DFT results

- Au2InAlS2Se2 (C2), -3% biaxial strain in the (010) plane, other dimensions held: SevenNet-l3i5 (machine-learned potential) energy relative to the unstrained cell 12.62 meV/atom, mean in-plane stress, positive in tension -2.810 GPa
- intermetallic V9Ti2Re (No. 65), +1% equibiaxial strain in (010): PET-OMat-S (machine-learned potential) energy relative to the unstrained cell 1.152 meV/atom, mean in-plane stress, positive in tension 1.302 GPa
- In3Al2N2P3 (No. 160), [1-100] axis strained uniaxially by +2.4%: r2SCAN+D4 energy relative to the unstrained cell 3.912 meV/atom, uniaxial stress, positive in tension 2.892 GPa
- cubic BaZrO3 (No. 221), [001] axis strained uniaxially by -2%: GGA-PBEsol energy relative to the unstrained cell 5.942 meV/atom, uniaxial stress, positive in tension -6.468 GPa
- ordered Sc0.5In0.5N (No. 156), -4.5% axial strain along [1-100] at fixed cross-section: r²SCAN energy relative to the unstrained cell 23.16 meV/atom, uniaxial stress, positive in tension -10.76 GPa
- barium copper hafnium sulfide BaCu2HfS4 (No. 23), [100] axis strained uniaxially by -1.2%: GGA-PBEsol energy relative to the unstrained cell 0.706 meV/atom, uniaxial stress, positive in tension -0.828 GPa
- Mg2AsP7 (P1), -1% biaxial strain in the (001) plane: GGA-PBEsol energy relative to the unstrained cell 1.359 meV/atom, mean in-plane stress, positive in tension -1.115 GPa
- ordered Ga0.25Al0.75N (No. 12), -3% equibiaxial strain in (001): OFR2 energy relative to the unstrained cell 29.81 meV/atom, mean in-plane stress, positive in tension -19.44 GPa
- CoNi3Si8 (Pm-3m), -1.5% uniaxial strain along [110]: GFN1-xTB (tight binding) energy relative to the unstrained cell 0.644 meV/atom, uniaxial stress, positive in tension -0.985 GPa
- ScGaAl2N4 (Cmmm), -0.75% uniaxial strain along [100]: TM energy relative to the unstrained cell 0.712 meV/atom, uniaxial stress, positive in tension -3.025 GPa
- HfZrNiS4 (Cm), +2% biaxial strain in the (001) plane: GGA-PBEsol energy relative to the unstrained cell 7.879 meV/atom, mean in-plane stress, positive in tension 3.317 GPa
- BaLaNO (R3m), +0.5% biaxial strain in the (10-10) plane: r²SCAN energy relative to the unstrained cell 0.301 meV/atom, mean in-plane stress, positive in tension 0.517 GPa
- intermetallic HfAuGa (No. 216), +2% equibiaxial strain in (001): GGA-PBEsol energy relative to the unstrained cell 7.678 meV/atom, mean in-plane stress, positive in tension 3.216 GPa
- InAl2P2As (I-4m2), -4.5% biaxial strain in the (110) plane, other dimensions held: SG4 energy relative to the unstrained cell 53.49 meV/atom, mean in-plane stress, positive in tension -9.208 GPa
- Sc2S2Te (No. 71), +3% equibiaxial strain in (100): LDA energy relative to the unstrained cell 16.20 meV/atom, mean in-plane stress, positive in tension 3.631 GPa
- cubic InN, +1.2% equibiaxial strain in (001): LDA energy relative to the unstrained cell 1.734 meV/atom, mean in-plane stress, positive in tension 1.594 GPa
- zinc-blende GaSb, +1% equibiaxial strain in (001): mBEEF energy relative to the unstrained cell 2.081 meV/atom, mean in-plane stress, positive in tension 0.772 GPa
- 27R-SiC, [1-100] axis strained uniaxially by +3%: MACE-MPA-0 (machine-learned potential) energy relative to the unstrained cell 12.15 meV/atom, uniaxial stress, positive in tension 12.35 GPa
- AlSiP (No. 156), -4.5% equibiaxial strain in (0001): r²SCAN energy relative to the unstrained cell 58.65 meV/atom, mean in-plane stress, positive in tension -10.80 GPa
- BeZn4S3Te2 (No. 160), -1% equibiaxial strain in (10-10): PET-OMat-S (machine-learned potential) energy relative to the unstrained cell 1.513 meV/atom, mean in-plane stress, positive in tension -1.061 GPa
- double perovskite Sr2AlNbO6, +3% equibiaxial strain in (111): LDA energy relative to the unstrained cell 24.07 meV/atom, mean in-plane stress, positive in tension 10.97 GPa
- magnesium mercury zinc sulfide Mg2Hg2ZnS5 (No. 160), -0.75% equibiaxial strain in (11-20): GGA-PBEsol energy relative to the unstrained cell 0.743 meV/atom, mean in-plane stress, positive in tension -0.688 GPa
- wurtzite BeO (No. 186), [1-100] axis strained uniaxially by +2.4%: GGA-PBEsol energy relative to the unstrained cell 4.458 meV/atom, uniaxial stress, positive in tension 9.134 GPa
- Hf2SnSSe5 (No. 8), [010] axis strained uniaxially by +2%: vdW-DF2 energy relative to the unstrained cell 2.732 meV/atom, uniaxial stress, positive in tension 1.562 GPa
- alpha-Sn (No. 227), +4.5% shear deformation between [110] and [001]: GFN1-xTB (tight binding) energy relative to the unstrained cell 6.255 meV/atom, shear stress 1.144 GPa
- ZnGeO3 (Amm2), +1.6% uniaxial strain along [010]: r2SCAN+D3(BJ)-ATM energy relative to the unstrained cell 2.348 meV/atom, uniaxial stress, positive in tension 3.370 GPa
- GeSi5 (I-4m2), -3% uniaxial strain along [110], other dimensions held: GFN1-xTB (tight binding) energy relative to the unstrained cell 8.238 meV/atom, uniaxial stress, positive in tension -4.015 GPa
- SnSi7 (P3m1), +2.4% biaxial strain in the (0001) plane: GFN1-xTB (tight binding) energy relative to the unstrained cell 12.05 meV/atom, mean in-plane stress, positive in tension 3.390 GPa
- tetragonal PbTiO3 (P4mm), -1.2% uniaxial strain along [100]: MS-B86bl energy relative to the unstrained cell 0.680 meV/atom, uniaxial stress, positive in tension -1.403 GPa
- Mg2C3 (Pnnm), -2.4% biaxial strain in the (001) plane: r2SCAN+rVV10 energy relative to the unstrained cell 9.490 meV/atom, mean in-plane stress, positive in tension -4.958 GPa
- indium gallium nitride In2GaN3 (No. 164), [0001] axis strained uniaxially by -1.5%: PET-OMat-S+D3(BJ) (machine-learned potential) energy relative to the unstrained cell 2.963 meV/atom, uniaxial stress, positive in tension -5.367 GPa
- LuMoO4Cl (No. 2), +1% equibiaxial strain in (001): optPBE-vdW energy relative to the unstrained cell 1.419 meV/atom, mean in-plane stress, positive in tension 1.481 GPa